First-principles data

According to DD-RSH-CAM, interstitial Pt in Al7BN8 in Cm (alloy with ordered site occupancies) has a minimum Pt–N interatomic distance in charge state +4 of 2.07 Å, a minimum Pt–N interatomic distance in charge state +2 of 1.82 Å, a minimum Pt–B interatomic distance in charge state +1 of 1.93 Å, a minimum Pt–B interatomic distance in charge state 0 of 1.90 Å, a minimum Pt–B interatomic distance in charge state -2 of 1.92 Å and a minimum Pt–B interatomic distance in charge state -4 of 1.93 Å.